Simulation summary

Formula  Space group  Method  Result  lab value
K2ZnSnTe4  I-42m  r2SCAN+rVV10  ρ_calc 4.91 g/cc; cohesion energy 2.88 eV/atom  -
tungsten monoboride (WB)  Pnma  r²SCAN  ρ_calc 15.57 g/cc; energy relative to the most stable decomposition products 34 meV atom⁻¹; cohesion energy 7.42 eV/atom; density of states at the Fermi level 0.41 per eV per atom  WB (I41/amd): density = 15.2 g/cm³ (298 K); WB (tetragonal, I41/amd): cohesive energy = 7.73 eV per atom (atomization energy from thermochemical data at 298 K)